{"formula": "La-In compound La2In", "sg": "P6_3/mmc, #194", "case": "biaxial ε_∥ = +2%, (0001) plane", "xc": "GGA-PBEsol", "V/N [Å³ per atom]": 31.8}